{"formula": "HfMnAu4", "sg": "P4/mmm", "xc": "SevenNet-0 (machine-learned potential)", "remark": "without LO-TO splitting", "maximum zone-center phonon frequency (no LO-TO splitting) [cm⁻¹]": 148}
{"formula": "YAuAgAl", "sg": "F-43m", "xc": "r2SCAN meta-GGA", "DOS within ~0.2 eV of EF [states/eV per atom]": 0.357, "average Fermi velocity [10⁵ m/s]": 7.251}
{"formula": "ordered CaNbSn0.5Ge0.5", "sg": "Cmcm", "xc": "PET-MAD-S 1.6 (machine-learned potential)", "formation enthalpy [eV per atom]": -0.43}
{"formula": "ordered In0.25Al0.75As", "sg": "Pmm2", "xc": "GW (G0W0@PBE)", "calculated VBM–CBM gap [eV]": 1.84}